Computed values

## NiPaSn (No. 216)
r2SCAN results
formation energy from the elements: -0.47 eV/atom